compound, symmetry, case, theory, remark, result, lab value
Mg4O8SiSn, F-43m, -, GGA-PBEsol, -, electron effective mass 0.33 m_e, -
CaCl6Na2Sn, R3, -, B3LYP+SOC, -, computed smallest direct gap 5.041 eV; shear modulus (Hill average) 9.86 GPa; Young's modulus (Hill average) 25.95 GPa; elastic constant C11 35.92 GPa; elastic constant C12 17.72 GPa; elastic constant C13 17.86 GPa, -
Cu2GeHgSe2Te2, Fmm2, +0.8% isotropic strain within the (010) plane, GGA-PBEsol, without LO-TO splitting, highest zone-center phonon 234 cm-1, -
Au3F2H4K3, Cm, -, r²SCAN, without LO-TO splitting, highest zone-center phonon 2312 cm-1, -
AlBiO2S, P4mm, -, HISS, -, computed band gap 3.43 eV, -
BeCN2, I-4m2, -, r²SCAN, -, lattice constant a 2.970 Å; lattice constant c 8.571 Å; density 2.154 g/cm³; mean distance to the nearest neighbour 1.352 Å, -
AsCs4PZn, R3m, -, GGA-PBEsol, doubtful, mean electronic relative permittivity 5.376; long-wavelength refractive index (mean over directions) 2.319, -
ZnSnSb2, I-42d, "-3% uniaxial strain along [110], other dimensions held", SOGGA, -, computed band gap 0.00 eV, "unstrained ZnSnSb2 (chalcopyrite, I-42d): band gap = 0.4 eV (298 K)"
Br4H2IIn, P1, -, r2SCAN+D4, -, electron effective mass 0.72 m_e, -
Ca2AuP, Fm-3m, -, WC, -, electron effective mass 0.14 m_e, -
N2PbTiZr, Cmcm, -, r²SCAN, -, density of states within about 0.2 eV of the Fermi level 0.255 states/eV per atom, -
MnRuW2, Fm-3m, -, LDA, -, density of states within about 0.2 eV of the Fermi level 1.527 states/eV per atom; spin polarisation near the Fermi level 40.52 %; largest spin moment on one atom 0.900 μB, -